Computed values

Compound, Symmetry, System, Theory, Defect formation enthalpy ΔHf [eV]
tetragonal iron digermanide (FeGe2), P42/mnm, "neutral vacancy on the Fe sublattice (VFe), 24-atom cell, Ge-rich growth conditions", DFT-PBEsol, 2.01